Simulation summary

r2SCAN run on Er₃BeCrS₇ (space group P6₃) finished: electron density-of-states effective mass = 4.9 m₀, effective DOS Nc (T = 300 K) = 2.7e+20 per cm³, splitting between the lowest CB and the next like-spin CB = 0.00 eV, hole eff. mass = 0.93 m₀, m*_DOS,h = 1.7 m₀, NV (300 K) = 5.5e+19 per cm³
r2SCAN run on Ca₃MgGa (space group Pm3̄m) finished: real part of the relative permittivity at 633 nm = -6.4, imaginary part of the dielectric function at 633 nm = 6.2
r2SCAN run on YMgNiZn (space group F4̄3m) finished: reflectance trough wavelength = 430 nm, dip reflectance = 31 %
r2SCAN run on Mg₂Ni₃Sb (space group R3̄m) finished: interband ε2 at 0.5 eV = 49, interband ε2 at 0.75 eV = 50, interband ε2 at 1 eV = 42, interband ε2 at 1.25 eV = 27, interband ε2 at 1.5 eV = 22, interband ε2 at 2 eV = 13
r²SCAN+U+rVV10 run on NH₄V(HPO₃)₂ (space group Cmc2₁) finished: energy above the hull (EAH) = 0.0 meV atom⁻¹, volumetric mass density = 2.48 g/cc
r2SCAN run on Ca₂Pt₃AgAl₄ (space group P4̄m2) finished: mean Ca Bader volume = 13.8 Å³, mean Pt Bader volume = 35.5 Å³, mean Ag Bader volume = 24.0 Å³, mean Al Bader volume = 8.2 Å³
r²SCAN+rVV10 shifted to the HSE06 gap run on Mo₂TeSe₃ (space group P3m1) finished: calculated absorption onset energy minus bandgap = 0.60 eV, lowest photon energy with direct absorption coefficient α_dir ≥ 10 μm⁻¹ = 1.86 eV, 589 nm absorption coefficient due to k-conserving transitions = 22 per μm, ideal PCE at 0.5 μm absorber thickness (direct transitions only) = 18.6 %
r2SCAN run on Sc2Pt4InGe (space group Amm2) finished: mean Sc Bader volume = 10.2 Å³, mean Pt Bader volume = 22.2 Å³, mean In Bader volume = 16.5 Å³, mean Ge Bader volume = 14.6 Å³
r2SCAN run on Ba₃YIrO₆ (space group R3̄c) finished: bulk modulus K = 111 GPa
r2SCAN run on CaAu₃Ga₄ (space group P4/mmm) finished: DOS(EF) = 0.34 per eV per atom
HSE06 run on C₂₆H₂₄CoN₁₀O₄S₄ (space group P1̄) finished: calculated electronic band gap = 2.14 eV
r2SCAN run on Ta₂NbGe₆ (space group C222) finished: ρλ along the worst axis = 19.2 ×10⁻¹⁶ Ω m²